{"compound": "Cs2Te", "space_group": "Pnma", "method": "r²SCAN with spin–orbit coupling", "spin-splitting energy ΔE (VB) [meV]": 0.00, "k-linear spin-splitting coefficient of the valence band [eV Å]": 0.00, "spin splitting ΔCB [meV]": 0.00, "spin-splitting coefficient α for conduction electrons [eV Å]": 0.00}
{"compound": "monoclinic C5H7N3O2S", "space_group": "P21/c, monoclinic", "method": "r²SCAN with spin–orbit coupling", "spin-splitting energy ΔE (VB) [meV]": 0.00, "k-linear spin-splitting coefficient of the valence band [eV Å]": 0.00, "spin splitting ΔCB [meV]": 0.00, "spin-splitting coefficient α for conduction electrons [eV Å]": 0.00}
{"compound": "monoclinic ThBr3Cl", "space_group": "C2/m, monoclinic", "method": "r²SCAN with spin–orbit coupling", "spin-splitting energy ΔE (VB) [meV]": 0.00, "k-linear spin-splitting coefficient of the valence band [eV Å]": 0.00, "spin splitting ΔCB [meV]": 0.00, "spin-splitting coefficient α for conduction electrons [eV Å]": 0.00}
{"compound": "monoclinic C10H9Cl4N3Pt", "space_group": "P21/m, monoclinic", "method": "r²SCAN with spin–orbit coupling", "spin-splitting energy ΔE (VB) [meV]": 0.00, "k-linear spin-splitting coefficient of the valence band [eV Å]": 0.00, "spin splitting ΔCB [meV]": 0.00, "spin-splitting coefficient α for conduction electrons [eV Å]": 0.00}
{"compound": "PbPtCl6", "space_group": "R-3m", "method": "r²SCAN with spin–orbit coupling", "spin-splitting energy ΔE (VB) [meV]": 0.00, "k-linear spin-splitting coefficient of the valence band [eV Å]": 0.00, "spin splitting ΔCB [meV]": 0.00, "spin-splitting coefficient α for conduction electrons [eV Å]": 0.00}
{"compound": "triclinic Ba3SrSi8O8N8", "space_group": "P1, triclinic", "method": "r²SCAN with spin–orbit coupling", "spin-splitting energy ΔE (VB) [meV]": 0.00, "spin splitting ΔCB [meV]": 0.00}
{"compound": "hexagonal CaZnOS", "space_group": "P63mc, hexagonal", "method": "r²SCAN with spin–orbit coupling", "spin-splitting energy ΔE (VB) [meV]": 0.00, "spin splitting ΔCB [meV]": 0.00}
{"compound": "NaLi2LaP2", "space_group": "P-3m1", "method": "r²SCAN with spin–orbit coupling", "spin-splitting energy ΔE (VB) [meV]": 0.00, "k-linear spin-splitting coefficient of the valence band [eV Å]": 0.00, "spin splitting ΔCB [meV]": 0.00, "spin-splitting coefficient α for conduction electrons [eV Å]": 0.00}
{"compound": "SrZnOSe", "space_group": "Pnma", "method": "r²SCAN with spin–orbit coupling", "spin-splitting energy ΔE (VB) [meV]": 0.00, "k-linear spin-splitting coefficient of the valence band [eV Å]": 0.00, "spin splitting ΔCB [meV]": 0.00, "spin-splitting coefficient α for conduction electrons [eV Å]": 0.00}
{"compound": "MgZnTe2", "space_group": "Pmn21", "method": "r²SCAN with spin–orbit coupling", "spin-splitting energy ΔE (VB) [meV]": 0.00, "k-linear spin-splitting coefficient of the valence band [eV Å]": 0.12, "spin splitting ΔCB [meV]": 0.00, "spin-splitting coefficient α for conduction electrons [eV Å]": 0.16}
{"compound": "C8H12BiCu2I5N4", "space_group": "P-1", "method": "r²SCAN with spin–orbit coupling", "spin-splitting energy ΔE (VB) [meV]": 0.00, "k-linear spin-splitting coefficient of the valence band [eV Å]": 0.00, "spin splitting ΔCB [meV]": 0.00, "spin-splitting coefficient α for conduction electrons [eV Å]": 0.00}
{"compound": "trigonal CsRbSeF6", "space_group": "P3m1, trigonal", "method": "r²SCAN with spin–orbit coupling", "spin-splitting energy ΔE (VB) [meV]": 0.00, "spin splitting ΔCB [meV]": 0.00}